Calculated properties

* cubic aluminum nitride (space group F-43m), (110) surface plane, 20.1 Å film: DFT-PBE electron affinity 2.87 eV; vs experimental value: AlN (wurtzite, P63mc): electron affinity = 1.9 eV (298 K)